Simulation summary

Q: What does r²SCAN molecular dynamics give for the recoil ejection of HCl from the surface of reconstructed amorphous SiO2 surface with free OH, with 2.8 HCl/nm² added (kick along the outward normal to the group HCl as a whole, which has no covalent bonds to the surface and whose Cl lies 1.35 Å below the highest atom, 1.45 nm² cell at 0 K, one trajectory after a recoil of 0.7143 eV) (remark: a learned potential made the glass)?
A: The greatest force pulling the HCl back is 0.20 eV/Å, the rise of the HCl at the greatest force is 1.11 Å, the angle of its flight from the normal (as the HCl comes clear) is 42 degrees, the kinetic energy of its lateral motion (as the HCl comes clear) is 0.09 eV, the kinetic energy of its rotation and vibration (as the HCl comes clear) is 0.00 eV and the kinetic energy of the slab (as the HCl comes clear) is 0.04 eV.